{"compound": "gaseous PEt2", "system": "name: diethylphosphorus", "method": "binary-encounter-Bethe (BEB) theory on Hartree-Fock orbitals with an ωB97M-V threshold", "remark": "not checked against measurements", "total electron-impact ionization cross section at 8 eV [Å²]": 0.0364, "total electron-impact ionization cross section at 10 eV [Å²]": 0.411, "total electron-impact ionization cross section at 12 eV [Å²]": 1.07, "total electron-impact ionization cross section at 15 eV [Å²]": 2.48, "total electron-impact ionization cross section at 20 eV [Å²]": 5.77, "total electron-impact ionization cross section at 30 eV [Å²]": 10.5}
{"compound": "gaseous MoCp2(NH2)", "system": "name: amidobis(cyclopentadienyl)molybdenum", "method": "binary-encounter-Bethe (BEB) theory on Hartree-Fock orbitals with an ωB97M-V threshold", "remark": "not checked against measurements; Hartree-Fock's electronic state may differ from DFT's", "total electron-impact ionization cross section at 8 eV [Å²]": 0.693, "total electron-impact ionization cross section at 10 eV [Å²]": 1.80, "total electron-impact ionization cross section at 12 eV [Å²]": 3.82, "total electron-impact ionization cross section at 15 eV [Å²]": 6.84, "total electron-impact ionization cross section at 20 eV [Å²]": 12.9, "total electron-impact ionization cross section at 30 eV [Å²]": 21.7}
{"compound": "gaseous SiH2(OiPr)", "system": "name: dihydrido(isopropoxo)silicon", "method": "binary-encounter-Bethe (BEB) theory on Hartree-Fock orbitals with an ωB97M-V threshold", "remark": "not checked against measurements", "total electron-impact ionization cross section at 8 eV [Å²]": 0.0426, "total electron-impact ionization cross section at 10 eV [Å²]": 0.367, "total electron-impact ionization cross section at 12 eV [Å²]": 0.653, "total electron-impact ionization cross section at 15 eV [Å²]": 1.60, "total electron-impact ionization cross section at 20 eV [Å²]": 4.36, "total electron-impact ionization cross section at 30 eV [Å²]": 8.65}
{"compound": "gaseous SnH3(NiPr2)", "system": "name: (diisopropylamido)trihydridotin", "method": "binary-encounter-Bethe (BEB) theory on Hartree-Fock orbitals with an ωB97M-V threshold", "remark": "not checked against measurements", "total electron-impact ionization cross section at 8 eV [Å²]": 0.0822, "total electron-impact ionization cross section at 10 eV [Å²]": 0.508, "total electron-impact ionization cross section at 12 eV [Å²]": 0.942, "total electron-impact ionization cross section at 15 eV [Å²]": 2.99, "total electron-impact ionization cross section at 20 eV [Å²]": 8.15, "total electron-impact ionization cross section at 30 eV [Å²]": 15.7}
{"compound": "gaseous GeH2(py)", "system": "name: dihydrido(pyridine)germanium", "method": "binary-encounter-Bethe (BEB) theory on Hartree-Fock orbitals with an ωB97M-V threshold", "remark": "not checked against measurements", "total electron-impact ionization cross section at 8 eV [Å²]": 0.222, "total electron-impact ionization cross section at 10 eV [Å²]": 1.11, "total electron-impact ionization cross section at 12 eV [Å²]": 2.36, "total electron-impact ionization cross section at 15 eV [Å²]": 4.42, "total electron-impact ionization cross section at 20 eV [Å²]": 7.69, "total electron-impact ionization cross section at 30 eV [Å²]": 12.5}
{"compound": "gaseous InMe(NMe2)2", "system": "name: bis(dimethylamido)(methyl)indium", "method": "binary-encounter-Bethe (BEB) theory on Hartree-Fock orbitals with an ωB97M-V threshold", "remark": "not checked against measurements", "total electron-impact ionization cross section at 8 eV [Å²]": 0.118, "total electron-impact ionization cross section at 10 eV [Å²]": 0.693, "total electron-impact ionization cross section at 12 eV [Å²]": 1.58, "total electron-impact ionization cross section at 15 eV [Å²]": 3.40, "total electron-impact ionization cross section at 20 eV [Å²]": 8.12, "total electron-impact ionization cross section at 30 eV [Å²]": 15.1}
{"compound": "gaseous Ta(NtBu)H2", "system": "name: (tert-butylimido)dihydridotantalum", "method": "binary-encounter-Bethe (BEB) theory on Hartree-Fock orbitals with an ωB97M-V threshold", "remark": "not checked against measurements; Hartree-Fock's electronic state may differ from DFT's", "total electron-impact ionization cross section at 8 eV [Å²]": 0.0911, "total electron-impact ionization cross section at 10 eV [Å²]": 0.387, "total electron-impact ionization cross section at 12 eV [Å²]": 1.09, "total electron-impact ionization cross section at 15 eV [Å²]": 3.09, "total electron-impact ionization cross section at 20 eV [Å²]": 7.36, "total electron-impact ionization cross section at 30 eV [Å²]": 13.2}
{"compound": "gaseous FeCpEt(CO)", "system": "name: carbonyl(cyclopentadienyl)(ethyl)iron", "method": "binary-encounter-Bethe (BEB) theory on Hartree-Fock orbitals with an ωB97M-V threshold", "remark": "not checked against measurements; Hartree-Fock's electronic state may differ from DFT's; a ground state's spin is unsure", "total electron-impact ionization cross section at 8 eV [Å²]": 0.292, "total electron-impact ionization cross section at 10 eV [Å²]": 0.992, "total electron-impact ionization cross section at 12 eV [Å²]": 1.97, "total electron-impact ionization cross section at 15 eV [Å²]": 3.57, "total electron-impact ionization cross section at 20 eV [Å²]": 7.35, "total electron-impact ionization cross section at 30 eV [Å²]": 13.8}
{"compound": "gaseous As(NMe2)3", "system": "name: tris(dimethylamino)arsine", "method": "binary-encounter-Bethe (BEB) theory on Hartree-Fock orbitals with an ωB97M-V threshold", "remark": "not checked against measurements", "total electron-impact ionization cross section at 8 eV [Å²]": 0.0774, "total electron-impact ionization cross section at 10 eV [Å²]": 0.706, "total electron-impact ionization cross section at 12 eV [Å²]": 1.72, "total electron-impact ionization cross section at 15 eV [Å²]": 3.84, "total electron-impact ionization cross section at 20 eV [Å²]": 9.33, "total electron-impact ionization cross section at 30 eV [Å²]": 17.9}
{"compound": "gaseous V(NEtMe)2", "system": "name: bis(ethylmethylamido)vanadium", "method": "binary-encounter-Bethe (BEB) theory on Hartree-Fock orbitals with an ωB97M-V threshold", "remark": "not checked against measurements; Hartree-Fock's electronic state may differ from DFT's", "total electron-impact ionization cross section at 8 eV [Å²]": 0.253, "total electron-impact ionization cross section at 10 eV [Å²]": 0.938, "total electron-impact ionization cross section at 12 eV [Å²]": 1.90, "total electron-impact ionization cross section at 15 eV [Å²]": 3.98, "total electron-impact ionization cross section at 20 eV [Å²]": 9.04, "total electron-impact ionization cross section at 30 eV [Å²]": 16.7}
{"compound": "gaseous Ti(OEt)2", "system": "name: diethoxotitanium", "method": "binary-encounter-Bethe (BEB) theory on Hartree-Fock orbitals with an ωB97M-V threshold", "remark": "not checked against measurements; Hartree-Fock's electronic state may differ from DFT's", "total electron-impact ionization cross section at 8 eV [Å²]": 0.233, "total electron-impact ionization cross section at 10 eV [Å²]": 0.517, "total electron-impact ionization cross section at 12 eV [Å²]": 0.913, "total electron-impact ionization cross section at 15 eV [Å²]": 2.34, "total electron-impact ionization cross section at 20 eV [Å²]": 5.86, "total electron-impact ionization cross section at 30 eV [Å²]": 11.3}
{"compound": "gaseous GaH2(NiPr2)", "system": "name: (diisopropylamido)dihydridogallium", "method": "binary-encounter-Bethe (BEB) theory on Hartree-Fock orbitals with an ωB97M-V threshold", "remark": "not checked against measurements", "total electron-impact ionization cross section at 8 eV [Å²]": 0.00988, "total electron-impact ionization cross section at 10 eV [Å²]": 0.381, "total electron-impact ionization cross section at 12 eV [Å²]": 0.839, "total electron-impact ionization cross section at 15 eV [Å²]": 2.54, "total electron-impact ionization cross section at 20 eV [Å²]": 7.25, "total electron-impact ionization cross section at 30 eV [Å²]": 14.3}
{"compound": "gaseous SnH2(NH2)", "system": "name: amidodihydridotin", "method": "binary-encounter-Bethe (BEB) theory on Hartree-Fock orbitals with an ωB97M-V threshold", "remark": "not checked against measurements", "total electron-impact ionization cross section at 8 eV [Å²]": 0.0352, "total electron-impact ionization cross section at 10 eV [Å²]": 0.389, "total electron-impact ionization cross section at 12 eV [Å²]": 0.815, "total electron-impact ionization cross section at 15 eV [Å²]": 1.95, "total electron-impact ionization cross section at 20 eV [Å²]": 3.74, "total electron-impact ionization cross section at 30 eV [Å²]": 6.03}
{"compound": "gaseous CdH", "system": "name: cadmium monohydride", "method": "binary-encounter-Bethe (BEB) theory on Hartree-Fock orbitals with an ωB97M-V threshold", "remark": "not checked against measurements", "total electron-impact ionization cross section at 8 eV [Å²]": 0.105, "total electron-impact ionization cross section at 10 eV [Å²]": 0.541, "total electron-impact ionization cross section at 12 eV [Å²]": 1.07, "total electron-impact ionization cross section at 15 eV [Å²]": 1.89, "total electron-impact ionization cross section at 20 eV [Å²]": 2.80, "total electron-impact ionization cross section at 30 eV [Å²]": 4.12}
{"compound": "gaseous AlMe(tBu)", "system": "name: (tert-butyl)(methyl)aluminium", "method": "binary-encounter-Bethe (BEB) theory on Hartree-Fock orbitals with an ωB97M-V threshold", "remark": "not checked against measurements", "total electron-impact ionization cross section at 8 eV [Å²]": 0.375, "total electron-impact ionization cross section at 10 eV [Å²]": 0.929, "total electron-impact ionization cross section at 12 eV [Å²]": 1.63, "total electron-impact ionization cross section at 15 eV [Å²]": 3.26, "total electron-impact ionization cross section at 20 eV [Å²]": 7.23, "total electron-impact ionization cross section at 30 eV [Å²]": 12.7}
{"compound": "gaseous ZrO", "system": "name: zirconium monoxide", "method": "binary-encounter-Bethe (BEB) theory on Hartree-Fock orbitals with an ωB97M-V threshold", "remark": "not checked against measurements; its ionization threshold is unsure; Hartree-Fock's electronic state may differ from DFT's; a ground state's spin is unsure; spin-contaminated", "total electron-impact ionization cross section at 8 eV [Å²]": 0.663, "total electron-impact ionization cross section at 10 eV [Å²]": 1.61, "total electron-impact ionization cross section at 12 eV [Å²]": 2.36, "total electron-impact ionization cross section at 15 eV [Å²]": 3.52, "total electron-impact ionization cross section at 20 eV [Å²]": 5.02, "total electron-impact ionization cross section at 30 eV [Å²]": 6.49}
{"compound": "gaseous Cr(acac)3", "system": "name: tris(acetylacetonato)chromium", "method": "binary-encounter-Bethe (BEB) theory on Hartree-Fock orbitals with an ωB97M-V threshold", "remark": "not checked against measurements; its ionization threshold is unsure; Hartree-Fock's electronic state may differ from DFT's", "total electron-impact ionization cross section at 8 eV [Å²]": 0.0471, "total electron-impact ionization cross section at 10 eV [Å²]": 1.29, "total electron-impact ionization cross section at 12 eV [Å²]": 2.56, "total electron-impact ionization cross section at 15 eV [Å²]": 5.40, "total electron-impact ionization cross section at 20 eV [Å²]": 13.8, "total electron-impact ionization cross section at 30 eV [Å²]": 27.7}
{"compound": "gaseous HfMeCl2", "system": "name: dichloro(methyl)hafnium", "method": "binary-encounter-Bethe (BEB) theory on Hartree-Fock orbitals with an ωB97M-V threshold", "remark": "not checked against measurements; Hartree-Fock's electronic state may differ from DFT's", "total electron-impact ionization cross section at 8 eV [Å²]": 0.0500, "total electron-impact ionization cross section at 10 eV [Å²]": 0.341, "total electron-impact ionization cross section at 12 eV [Å²]": 0.667, "total electron-impact ionization cross section at 15 eV [Å²]": 2.12, "total electron-impact ionization cross section at 20 eV [Å²]": 5.58, "total electron-impact ionization cross section at 30 eV [Å²]": 9.78}
{"compound": "gaseous SiCl3(NH3)", "system": "name: amminetrichlorosilicon", "method": "binary-encounter-Bethe (BEB) theory on Hartree-Fock orbitals with an ωB97M-V threshold", "remark": "not checked against measurements", "total electron-impact ionization cross section at 8 eV [Å²]": 0.0304, "total electron-impact ionization cross section at 10 eV [Å²]": 0.320, "total electron-impact ionization cross section at 12 eV [Å²]": 0.595, "total electron-impact ionization cross section at 15 eV [Å²]": 2.25, "total electron-impact ionization cross section at 20 eV [Å²]": 5.84, "total electron-impact ionization cross section at 30 eV [Å²]": 10.8}
{"compound": "gaseous AlMe(iPr)", "system": "name: isopropyl(methyl)aluminium", "method": "binary-encounter-Bethe (BEB) theory on Hartree-Fock orbitals with an ωB97M-V threshold", "remark": "not checked against measurements", "total electron-impact ionization cross section at 8 eV [Å²]": 0.359, "total electron-impact ionization cross section at 10 eV [Å²]": 0.890, "total electron-impact ionization cross section at 12 eV [Å²]": 1.56, "total electron-impact ionization cross section at 15 eV [Å²]": 3.03, "total electron-impact ionization cross section at 20 eV [Å²]": 6.49, "total electron-impact ionization cross section at 30 eV [Å²]": 11.1}
{"compound": "gaseous InH2(NH3)", "system": "name: amminedihydridoindium", "method": "binary-encounter-Bethe (BEB) theory on Hartree-Fock orbitals with an ωB97M-V threshold", "remark": "not checked against measurements", "total electron-impact ionization cross section at 8 eV [Å²]": 0.432, "total electron-impact ionization cross section at 10 eV [Å²]": 0.975, "total electron-impact ionization cross section at 12 eV [Å²]": 1.70, "total electron-impact ionization cross section at 15 eV [Å²]": 2.86, "total electron-impact ionization cross section at 20 eV [Å²]": 4.47, "total electron-impact ionization cross section at 30 eV [Å²]": 6.59}
{"compound": "gaseous LaHEt2", "system": "name: diethylhydridolanthanum", "method": "binary-encounter-Bethe (BEB) theory on Hartree-Fock orbitals with an ωB97M-V threshold", "remark": "not checked against measurements; Hartree-Fock's electronic state may differ from DFT's", "total electron-impact ionization cross section at 8 eV [Å²]": 0.0568, "total electron-impact ionization cross section at 10 eV [Å²]": 1.36, "total electron-impact ionization cross section at 12 eV [Å²]": 2.81, "total electron-impact ionization cross section at 15 eV [Å²]": 4.95, "total electron-impact ionization cross section at 20 eV [Å²]": 8.87, "total electron-impact ionization cross section at 30 eV [Å²]": 14.0}
{"compound": "gaseous Zr(NEt2)4", "system": "name: tetrakis(diethylamido)zirconium", "method": "binary-encounter-Bethe (BEB) theory on Hartree-Fock orbitals with an ωB97M-V threshold", "remark": "not checked against measurements; Hartree-Fock's electronic state may differ from DFT's", "total electron-impact ionization cross section at 8 eV [Å²]": 0.206, "total electron-impact ionization cross section at 10 eV [Å²]": 1.06, "total electron-impact ionization cross section at 12 eV [Å²]": 2.47, "total electron-impact ionization cross section at 15 eV [Å²]": 6.73, "total electron-impact ionization cross section at 20 eV [Å²]": 18.5, "total electron-impact ionization cross section at 30 eV [Å²]": 36.5}
{"compound": "gaseous ZrF2(NH2)", "system": "name: amidodifluorozirconium", "method": "binary-encounter-Bethe (BEB) theory on Hartree-Fock orbitals with an ωB97M-V threshold", "remark": "not checked against measurements; Hartree-Fock's electronic state may differ from DFT's", "total electron-impact ionization cross section at 8 eV [Å²]": 0.122, "total electron-impact ionization cross section at 10 eV [Å²]": 0.433, "total electron-impact ionization cross section at 12 eV [Å²]": 0.763, "total electron-impact ionization cross section at 15 eV [Å²]": 1.35, "total electron-impact ionization cross section at 20 eV [Å²]": 2.72, "total electron-impact ionization cross section at 30 eV [Å²]": 5.12}